DFT results

HSE06 run on 2H-AlN, substitutional Zn impurity at the Al site adjacent to a vacancy on the Al sublattice (ZnAl–VAl), charge -1, spin 3/2, about Cs symmetry, nucleus: Al with 4 N at 1.83 to 1.90 Å, 3.86 Å from the atom with the most spin, mean of 2 alike (remark: the isotropic part lacks core polarization) finished: aluminum-27 A-tensor principal value closest to zero = -6.88 MHz, ²⁷Al principal hyperfine constant A_ii (middle in magnitude) = -8.08 MHz, largest-magnitude principal value of the ²⁷Al hyperfine tensor = -8.26 MHz